amorphous SiO$_{2}$ slab bearing 4.1 OH per square nanometer of surface, band of the bend of OH bonded to Hf and Si (one mode per cell) at the reacting site before the step O-H* + O-HfBr3* → (O)2HfBr2* + HBr (earlier: HfBr4 binds at O-H and loses Br as HBr), slab model with a cell area of 1.5 nm² by DFT-PBEsol (remark: such values missed their lab check in r2SCAN+rVV10; one small patch, and a learned potential made the glass) -> harmonic wavenumber 1153 cm-1
ferroelectric orthorhombic hafnium oxide, C-N pair (C$_{\mathrm{O}}$–N$_{\mathrm{O}}$), charge -1, at a 4-fold site of O, C1 symmetry, local vibrational mode: the only one, mainly a stretch of Hf-C by DFT (r2SCAN) (remark: its lab check passed, but had no case like this; may lie within the host's longitudinal optical band) -> harmonic wavenumber 800 cm-1, harmonic wavenumber (¹⁵N in place of ¹⁴N at the defect's N) 796 cm-1, harmonic wavenumber (¹⁸O in place of ¹⁶O at a nearby O) 797 cm-1
β-Si$_{3}$N$_{4}$(0001) (NH$_{2}$: 6.0 nm⁻², NH: 6.0 nm⁻²), band of the C-C stretch of CH3 bonded to C (mixed with the Si-N stretch of NH bonded to Hf and Si; N-C stretch of CH2 bonded to C and N; the lower in wavenumber of 2 such; one mode per cell) at the reacting site before the step N-Hf(NH2)(NEtMe)2* + NH3 → N-Hf(NH2)2(NEtMe)* + HNEtMe (earlier: Hf(NEtMe)4 binds at N-H and loses NEtMe as HNEtMe, then NH3 replaces the grafted group's NEtMe with NH2, releasing HNEtMe), slab model with a cell area of 1.5 nm² by rev-vdW-DF2 (remark: such values missed their lab check in r2SCAN+rVV10) -> harmonic wavenumber 858 cm-1
amorphous InGaZnO$_{4}$ slab bearing 6.9 OH per square nanometer of surface, band of the bend of OH bonded to two Zn (the higher in wavenumber of 2 such; one mode per cell) at the reacting site after the step O-H* + HfCl4 → O-HfCl3* + HCl, slab model with a cell area of 1.2 nm² by rev-vdW-DF2 (remark: such values missed their lab check in r2SCAN+rVV10; one small patch, and a learned potential made the glass; the product may have lower forms) -> harmonic wavenumber 816 cm-1
wurtzite GaN (P63mc), Si on Ga's site next to a vacancy of Ga, charge -2, C1 symmetry, local vibrational mode: the highest of 6 found about its light atoms, mainly a stretch of N-Si by DFT (r2SCAN) (remark: the defect has a further local mode, which wasn't calculated) -> harmonic wavenumber 946 cm-1, harmonic wavenumber (³⁰Si in place of ²⁸Si at the defect's Si) 938 cm-1, harmonic wavenumber (¹⁵N in place of ¹⁴N at an N 1.69 Å from the defect's Si) 923 cm-1
bare Ru(0001) surface, band of the Si-H stretch of SiH bonded to three Ru (one mode per cell) at the reacting site before the step Cl* + SiH3* → SiH3Cl (earlier: SiH3Cl dissociates at its bond to Cl), slab model with a cell area of 1.0 nm² by DFT-PBEsol (remark: such values missed their lab check in r2SCAN+rVV10) -> harmonic wavenumber 2138 cm-1
bare Mo(110), band of the in-plane vibration of H bonded to three Mo (mixed with the up-and-down vibration of H bonded to three Mo; the lower in wavenumber of 2 such; one mode per cell) at the reacting site before the step Et* + H* → C2H6 (earlier: C2H6 dissociates at a bond to H), 1.1 nm² cell by rev-vdW-DF2 (remark: such values missed their lab check in r2SCAN+rVV10) -> harmonic wavenumber 793 cm-1
clean, 2×1-reconstructed (001) face of silicon, band of the antisymmetric stretch of H bonded to Si and Sn (one mode per cell) at the reacting site after the step SnH4(g) → SnH3* + H* (at neighbouring atoms of two dimers in one row (bare Si and bare Ge)), slab model with a cell area of 2.4 nm² by DFT-PBEsol (remark: the product may have lower forms) -> harmonic wavenumber 1321 cm-1
bare Cu(111) surface, band of the rock of CH3 bonded to Si (the 3rd highest in wavenumber of 3 such; one mode per cell) at the reacting site after the step SiMe3(NMe2) → SiMe3* + NMe2*, slab model with a cell area of 0.9 nm² by DFT-PBEsol (remark: such values missed their lab check in r2SCAN+rVV10; the product may have lower forms) -> harmonic wavenumber 657 cm-1
bare W(110) surface, band of the C-H stretch of CH bonded to two C and W (mixed with the C-H stretch of CH bonded to two C and two W; the 3rd highest in wavenumber of 3 such; one mode per cell) at the reacting site after the step aniline → NHPh* + H* (aniline dissociates at a bond to H), slab model with a cell area of 1.1 nm² by r2SCAN+rVV10 (remark: such values missed their lab check in r2SCAN+rVV10; the product may have lower forms) -> harmonic wavenumber 3042 cm-1, anharmonic wavenumber (Morse estimate) 2908 cm-1, harmonic wavenumber with D in place of H 2242 cm-1